Simulation summary

| Crystal | Space group | Functional | Effective mass of electrons [m0] |
|---|---|---|---|
| BaTiNb2O8 | C2/m | r²SCAN | 1.60 |
| CaAsO3 | P1 | r²SCAN | 1.80 |
| SbOF3 | P21/c | r2SCAN+rVV10 | 0.64 |
| PdSc2NpO8 | Cmmm | r²SCAN | 1.40 |
| PtICl3 | C2/m | r2SCAN+rVV10 | 0.60 |
| Sr4Ta2O9 | Pbcn | r²SCAN | 0.73 |
| Ba2MnGe2O7 | P-421m | r2SCAN+U | 0.44 |
| lithium oxalate | P2_1/c | r²SCAN | 3.60 |
| strontium hafnium sulfide | C2/m | r²SCAN | 0.78 |
| Li3Nd2(BO3)3 | P2_1/c | r²SCAN | 3.70 |
| EuMg2OsH8 | P-3m1 | r²SCAN | 0.69 |
| nickel antimonate | P321 | r2SCAN+U | 0.24 |
| Na3SmY2S6 | C2/m | r²SCAN | 0.57 |
| PdBrCl3 | P1 | r2SCAN+rVV10 | 6.70 |
| Sr2YMn2AlO7 | Ima2 | r2SCAN+U | 0.60 |
| KSr2SbBr8 | P2/m | r2SCAN+rVV10 | 0.95 |